| Compound | Symmetry | Case | Functional | Result |
|---|---|---|---|---|
| Ag2InScO4 | P-3m1 | +2% biaxial strain in the (0001) plane, other dimensions held | PBEsol | strain-induced change in total energy 8.103 meV per atom; average of the two in-plane principal stresses (tension taken as positive) 4.816 GPa |
| SnTiS4 | I-4, no. 82 | +3% uniaxial strain along [001] | LDA | strain-induced change in total energy 1.751 meV per atom; uniaxial stress σ (positive in tension) 0.836 GPa |